First-principles data

[RPBE//r2SCAN+rVV10] SiO2(101) surface (α-cristobalite) bearing 4.9 OH/nm² as single silanols, reaction O-WF5* + GeH4 → O-WHF4* + GeH3F (ligand swap with a co-reactant; following O-H* + WF6 → O-WF5* + HF; the grafted W is bonded to one O of the surface), 1.63 nm² surface cell (remark: not checked against measurements): forward reaction barrier from the adsorbed state = 1.61 eV, TS energy vs. separated reactants = 1.80 eV, ΔE‡_rev (adsorbed products) = 0.33 eV, overall barrier height, largest energy difference between any state and a later, higher one, counting desorption = 1.80 eV
[RPBE//r2SCAN+rVV10] clean Si(001)-(2×1) under +3.0% biaxial strain, reaction SiH4(g) → SiH3* + H* (dissociative adsorption) at the two atoms of one dimer (bare Si and bare Si), 2.51 nm² surface cell (remark: r2SCAN+rVV10 missed its lab check on barriers): forward reaction barrier from the adsorbed state = 0.21 eV, TS energy vs. separated reactants = 0.20 eV, reverse reaction barrier = 1.97 eV
[HSE06-D3(BJ)//r2SCAN+rVV10] (001)-(2×1) surface of Si, clean away from the reaction site, reaction I* + H* → HI(g) (recombinative desorption) at the two atoms of one dimer (Ge-I and Ge-H), 2.36 nm² surface cell (remark: r2SCAN+rVV10 missed its lab check on barriers): activation energy barrier (Ea) = 1.74 eV, ΔE‡_rev (adsorbed products) = 0.04 eV, overall barrier height, largest energy difference between any state and a later, higher one, counting desorption = 2.38 eV
[optB88-vdW//r2SCAN+rVV10] amorphous Si3N4 with 4.3 NH2 and 4.3 NH per nm², carrying the product of Mo(cht)(CO)3 → Mo(cht)(CO)2* + CO, reaction Mo(cht)(CO)2* + H2 → MoH(CO)2(cht·H)*, 1.16 nm² cell (remark: not checked against measurements; a lower path may exist; its edge-sharing tetrahedra may be unusually reactive; one patch of a glass that a learned potential made; the slab has a lower form): transition-state energy relative to the adsorbed state = 1.23 eV, apparent activation energy relative to the separated reactants = 1.13 eV